Calculated properties

Formula & Symmetry & Functional & Result \\
\hline
SrAu4Ge2 & C2/m & DFT (r2SCAN) & DOS(E$_{F}$) (with SOC) 0.20 per eV per atom \\
Rb2Fe2O(AsO4)2 & Pnma & hybrid DFT (HSE06) & computed direct gap E$_{g}$^dir 2.97 eV \\
In$_{4}$SiS$_{4}$ & Cc & r²SCAN+rVV10 & electron effective mass for density of states calculations 1.5 mₑ; effective density of states in the conduction band at 300 K 4.6e+19 cm^-3; splitting between the lowest and second-lowest conduction bands 0.38 eV; hole effective mass 0.70 mₑ; valence-band density-of-states effective mass 1.8 mₑ; effective DOS N$_{v}$ (T = 300 K) 5.8e+19 cm^-3 \\
Rb$_{2}$AgTaSe$_{4}$ & Fddd & r²SCAN+rVV10 & formation energy -1.08 eV per atom \\